First-principles data

Compound, Case, Functional, Remark, Onset of the O K-edge absorption (where the cross-section reaches 0.25 Mb) [eV], Centroid of the O K-edge absorption (over 528 to 548 eV) [eV], Peak energy of the O K-edge absorption (1st of 3 peaks) [eV], Peak energy of the O K-edge absorption (2nd of 3 peaks) [eV], Peak energy of the O K-edge absorption (3rd of 3 peaks) [eV]
InGaZnO4 quenched into the amorphous state at 270 K ps⁻¹, "O atom (neighbours In at 2.05 Å (which has 5 O), Zn at 2.09 Å (5 O), In at 2.11 Å (5 O), In at 2.45 Å (6 O)), defect-free, melt-quenched sample 6, broadened by 1 eV, energy scale aligned to the experimental peak of ZnO", r2SCAN with a full core hole, such values missed their lab check; a learned potential made the glass, 531.53, 538.29, 532.9, 534.8, 539.8